First-principles data

one tungsten atom incorporated substitutionally on the silicon sublattice of TiSi2 (C54 phase) 4.6 Å below the Si/Ti-terminated (131) surface (lattice constants ordered a < b < c) was studied in RPBE on rescaled rev-vdW-DF2 geometries (remark: the same calculation in rev-vdW-DF2 missed its lab check on pure metals), where its formation energy of substitutional W on the Si site (referenced to the elemental solids) equals 1.96 eV.

Be at an Ta site in a-Ru50Ta50 (averaged over the different sites) was studied in RPBE on r²SCAN geometries (remark: not checked against measurements; a learned potential made the glass; only 2 sites gave a value), where its E_f of the substitutional defect relative to bulk Be and bulk Ta equals 0.62 eV.

Within PBEsol on r²SCAN geometries, Ga at an Ru site in a-Ru46W28N26 (averaged over the different sites) (remark: not checked against measurements; a learned potential made the glass; only 2 sites gave a value) is found to have an E_f of the substitutional defect relative to bulk Ga and bulk Ru of -0.35 eV.

Rh substituting for one Al atom at a depth of 4.3 Å in Al/Rh-terminated RhAl(110) was studied in r²SCAN+rVV10 on rescaled rev-vdW-DF2 geometries (remark: the same calculation in rev-vdW-DF2 missed its lab check on pure metals), where its formation energy of substitutional Rh on the Al site (referenced to the elemental solids) equals 3.37 eV.

Within r²SCAN+rVV10 on rescaled rev-vdW-DF2 geometries, Sb in place of one Mo atom in the top plane of the Mo(100) surface (remark: the same calculation in rev-vdW-DF2 missed its lab check on pure metals) is found to have a ΔE for host + SbH3(g) → host with Sb in place of one Mo + 3/2 H2(g) + Mo(s) of -3.58 eV and a solute segregation energy (zero at the corresponding site 4.6 Å deep, negative where this site is more stable) of -3.26 eV.

Within BEEF-vdW on rescaled rev-vdW-DF2 geometries, substitutional Nb at the Si site 2.1 Å below the Ru/Si-terminated CsCl-type RuSi(110) surface (remark: the same calculation in rev-vdW-DF2 missed its lab check on pure metals) is found to have a formation energy of substitutional Nb on the Si site (referenced to the elemental solids) of 0.26 eV and a solute segregation energy (zero at the corresponding site 4.2 Å deep, negative where this site is more stable) of -0.35 eV.

Ru in place of one Mo atom 0.1 Å below the Mo/Si-terminated tetragonal MoSi2(110) surface was studied in BEEF-vdW on rescaled rev-vdW-DF2 geometries (remark: the same calculation in rev-vdW-DF2 missed its lab check on pure metals), where its formation energy of substitutional Ru on the Mo site (referenced to the elemental solids) equals -1.08 eV and its solute segregation energy (zero at the corresponding site 4.6 Å deep, negative where this site is more stable) equals -1.45 eV.

Sn in place of one Ti atom 0.2 Å below the Si/Ti-terminated Ti5Si3(0001) surface was studied in RPBE on rescaled rev-vdW-DF2 geometries (remark: the same calculation in rev-vdW-DF2 missed its lab check on pure metals), where its substitution energy referenced to solid α-Sn and solid Ti equals 0.25 eV and its solute segregation energy (zero at the corresponding site 5.1 Å deep, negative where this site is more stable) equals -1.92 eV.

Within BEEF-vdW on rescaled rev-vdW-DF2 geometries, Sc in place of one Si atom in the top plane of the Co/Si-terminated CoSi(100) surface (remark: the same calculation in rev-vdW-DF2 missed its lab check on pure metals; the clean slab may be magnetic) is found to have a formation energy of substitutional Sc on the Si site (referenced to the elemental solids) of -0.26 eV.

Within PBEsol on r²SCAN geometries, Sn at an Ta site in a-Ta40W35Si25 (averaged over the different sites) (remark: not checked against measurements; a learned potential made the glass; only 2 sites gave a value) is found to have an E_f of the substitutional defect relative to bulk Sn and bulk Ta of 1.80 eV.

Within BEEF-vdW on rescaled rev-vdW-DF2 geometries, substitutional S on one Si site 5.6 Å below the Si-terminated ZrSi2(021) surface (axis convention c < a < b) (remark: the same calculation in rev-vdW-DF2 missed its lab check on pure metals) is found to have a substitution energy of S for Si (S referenced to gas-phase H2S minus H2, Si to solid Si) of 0.26 eV.

Ni in place of one Ta atom 0.6 Å below the N-terminated ε-TaN(10-11) surface was studied in rev-vdW-DF2 (remark: this method missed its lab check on pure metals), where its substitutional defect formation energy E_f (μ_Ni from ferromagnetic bulk Ni, μ_Ta from bulk Ta) equals 1.26 eV and its solute segregation energy (zero at the corresponding site 3.7 Å deep, negative where this site is more stable) equals -2.97 eV.

Ir in place of one Si atom 3.4 Å below the Si/Ti-terminated TiSi(210) surface (axes b < c < a) was studied in rev-vdW-DF2 (remark: this method missed its lab check on pure metals), where its formation energy of substitutional Ir on the Si site (referenced to the elemental solids) equals 0.60 eV and its solute segregation energy (zero at the corresponding site 5.0 Å deep, negative where this site is more stable) equals -0.16 eV.

Within DFT-r2SCAN, P on Ta's site in amorphous Ni50Ta50 (mean over sites) (remark: not checked against measurements; a learned potential made the glass; only 2 sites gave a value) is found to have an E_f of the substitutional defect relative to bulk P and bulk Ta of -1.32 eV.

H in place of one Ti atom 2.2 Å below the Ti(0001) surface (H sits at the side of the vacancy, whose formation is included) was studied in r²SCAN+rVV10 on rescaled rev-vdW-DF2 geometries (remark: the same calculation in rev-vdW-DF2 missed its lab check on pure metals; magnetic, but relaxed without spin; a whole plane shifted sideways, so it may depend on the slab's size; metastable, as a structure with a displaced host atom lies over 1 eV lower), where its E_f(H_Ti) with μ_H = ½ E(H2, g) and μ_Ti from bulk Ti equals 1.30 eV and its solute segregation energy (zero at the corresponding site 4.5 Å deep, negative where this site is more stable) equals -0.18 eV.

Nb on Ti's site in amorphous TiSi (mean over sites) was studied in PBEsol on r²SCAN geometries (remark: not checked against measurements; a learned potential made the glass), where its E_f of the substitutional defect relative to bulk Nb and bulk Ti equals 0.31 eV.

the NiSi(111) slab with one Sc atom substituted at the Ni site 0.3 Å below its Ni/Si-terminated surface (off-site relaxation of Sc, indices for a cell with b < a < c) was studied in BEEF-vdW on rescaled rev-vdW-DF2 geometries (remark: the same calculation in rev-vdW-DF2 missed its lab check on pure metals; a host atom moved far off its site), where its Sc-on-Ni substitutional formation energy E_form with chemical potentials from the elemental solids (Ni ferromagnetic) equals -0.31 eV.

Within r²SCAN+rVV10 on rescaled rev-vdW-DF2 geometries, iridium substituted for one silicon atom 2.6 Å beneath the silicon-terminated (011) surface of RhSi with the MnP-type structure (b < a < c setting) (remark: the same calculation in rev-vdW-DF2 missed its lab check on pure metals) is found to have a formation energy of substitutional Ir on the Si site (referenced to the elemental solids) of 3.60 eV and a solute segregation energy (zero at the corresponding site 4.2 Å deep, negative where this site is more stable) of -0.35 eV.

Within DFT-r2SCAN, Ga at an Zr site in a-Ru50Zr50 (averaged over the different sites) (remark: not checked against measurements; a learned potential made the glass; only 1 site gave a value) is found to have an E_f of the substitutional defect relative to bulk Ga and bulk Zr of 0.63 eV.

Within RPBE on rescaled rev-vdW-DF2 geometries, substitutional Ga on one Al site 5.7 Å below the Al-terminated NiAl(100) surface (remark: the same calculation in rev-vdW-DF2 missed its lab check on pure metals; the clean slab may be magnetic) is found to have a ΔE for host + GaH3(g) → host with Ga in place of one Al + 3/2 H2(g) + Al(s) of -0.55 eV.

La at an Mo site in a-MoN (averaged over the different sites) was studied in RPBE on r²SCAN geometries (remark: not checked against measurements; a learned potential made the glass), where its E_f of the substitutional defect relative to bulk La and bulk Mo equals -0.24 eV.

Within PBEsol on r²SCAN geometries, K at an Ta site in a-Ru37Ta37N26 (averaged over the different sites) (remark: not checked against measurements; a learned potential made the glass; only 2 sites gave a value) is found to have an E_f of the substitutional defect relative to bulk K and bulk Ta of 3.53 eV.

Within RPBE on rescaled rev-vdW-DF2 geometries, substitutional Pd at the Co site 0.2 Å below the Al/Co-terminated CoAl(110) surface (remark: the same calculation in rev-vdW-DF2 missed its lab check on pure metals) is found to have a Pd-on-Co substitutional formation energy E_form with chemical potentials from the elemental solids (Co ferromagnetic) of -1.17 eV and a solute segregation energy (zero at the corresponding site 4.1 Å deep, negative where this site is more stable) of -0.99 eV.

Within rev-vdW-DF2, Nb substituting for one Cu atom at a depth of 1.2 Å in Cu(110) (remark: this method missed its lab check on pure metals) is found to have a formation energy of substitutional Nb on the Cu site (referenced to the elemental solids) of 1.09 eV and a solute segregation energy (zero at the corresponding site 3.7 Å deep, negative where this site is more stable) of -0.08 eV.

Within rev-vdW-DF2, Pt substituting for one Ni atom 2.0 Å beneath the (111) surface of ferromagnetic Ni (remark: this method missed its lab check on pure metals) is found to have a Pt-on-Ni substitutional formation energy E_form with chemical potentials from the elemental solids (Ni ferromagnetic) of -0.02 eV and a solute segregation energy (zero at the corresponding site 4.0 Å deep, negative where this site is more stable) of 0.09 eV.

Within rev-vdW-DF2, Nb in place of one Al atom 2.1 Å below the Al/Ru-terminated RuAl(110) surface (remark: this method missed its lab check on pure metals) is found to have a formation energy of substitutional Nb on the Al site (referenced to the elemental solids) of -0.24 eV and a solute segregation energy (zero at the corresponding site 4.2 Å deep, negative where this site is more stable) of -0.06 eV.

Within rev-vdW-DF2, Mg in place of one Rh atom 0.7 Å below the stepped Rh(211) surface (remark: this method missed its lab check on pure metals) is found to have a formation energy of substitutional Mg on the Rh site (referenced to the elemental solids) of -1.61 eV and a solute segregation energy (zero at the corresponding site 4.5 Å deep, negative where this site is more stable) of -1.01 eV.

In at an Ru site in a-Ru46W28N26 (averaged over the different sites) was studied in DFT-r2SCAN (remark: not checked against measurements; a learned potential made the glass; the glass settled further at some sites; only 2 sites gave a value), where its E_f of the substitutional defect relative to bulk In and bulk Ru equals 0.37 eV.

Within DFT-r2SCAN, P at an Ru site in a-Ru46W28N26 (averaged over the different sites) (remark: not checked against measurements; a learned potential made the glass; only 2 sites gave a value) is found to have an E_f of the substitutional defect relative to bulk P and bulk Ru of -1.11 eV.

Within PBEsol on r²SCAN geometries, Re on Cu's site in amorphous Cu50Ta50 (mean over sites) (remark: not checked against measurements; a learned potential made the glass; only 2 sites gave a value) is found to have an E_f of the substitutional defect relative to bulk Re and bulk Cu of -0.01 eV.

Within RPBE on r²SCAN geometries, B at an Ru site in a-Ru50Zr50 (averaged over the different sites) (remark: not checked against measurements; a learned potential made the glass) is found to have an E_f of the substitutional defect relative to bulk B and bulk Ru of 0.35 eV.

Within r²SCAN+rVV10 on rescaled rev-vdW-DF2 geometries, H substituting for one Pt atom at a depth of 2.3 Å in Pt(111) (H sitting off-center within the vacancy, E_f of the vacancy included) (remark: the same calculation in rev-vdW-DF2 missed its lab check on pure metals) is found to have an E_f(H_Pt) with μ_H = ½ E(H2, g) and μ_Pt from bulk Pt of 0.19 eV and a solute segregation energy (zero at the corresponding site 4.6 Å deep, negative where this site is more stable) of -0.27 eV.